Task: estimate the DFT-r2SCAN result for LaNi9Zn2 [P4/mbm].
Answer: electron occupation of the 3d subshell per zinc atom 10 and barycentre of the filled part of the Zn 3d band referenced to the Fermi energy -7.34 eV